InGaAl2N4 (R3m), Sc substituting for In, 1 in 4 by PBE0 → computed widest gap near the Fermi level 3.421 eV, computed gap between filled and empty levels 3.421 eV
(110)-oriented rutile-type silicon dioxide surface, thickness t = 8.9 Å by HSE06@PBE → ionization energy 9.1 eV; vs observed: SiO2 (amorphous): ionisation energy 9.4 eV